Simulation summary

Compound	System	Method	Remark	Result
slab model of the orthorhombic Pca21 Hf0.5Zr0.5O2 (001) surface (free-standing, 2 cation layers)	polar direction c, Hf/Zr/Hf/Zr plane sequence, per 26 Å² cell the positive face gains 1 F⁻ and the negative face has as many O replaced with F	r²SCAN+rVV10	not checked against measurements; it may have no barrier to the lower form; only metastable	projection of the mid-slab polar displacement onto its bulk direction, normalized by the bulk magnitude 113 %; magnitude of the cation off-centring relative to the anions, parallel to the surface, at the centre of the film 0.107 Å; out-of-plane cation displacement relative to the anions at the slab centre (towards the positive face) 0.326 Å
a free-standing (101) film of 12 cation layers cut from polar orthorhombic (Pca21) ZrO2	polar axis c, with 1 × (OH⁻ added on the positive face and H⁺ added on the negative face) per 37 Å² cell	r²SCAN+rVV10	not checked against measurements	projection of the mid-slab polar displacement onto its bulk direction, normalized by the bulk magnitude 106 %; magnitude of the cation off-centring relative to the anions, parallel to the surface, at the centre of the film 0.210 Å; out-of-plane cation displacement relative to the anions at the slab centre (towards the positive face) 0.224 Å
a free-standing (010) film of 6 cation layers cut from polar orthorhombic (Pca21) HfO2	polar axis c, 2×1 cell, bare	r²SCAN+rVV10	not checked against measurements	projection of the mid-slab polar displacement onto its bulk direction, normalized by the bulk magnitude 88 %; magnitude of the cation off-centring relative to the anions, parallel to the surface, at the centre of the film 0.253 Å; abs. OOP polar displacement, cations vs. anions, film center 0.000 Å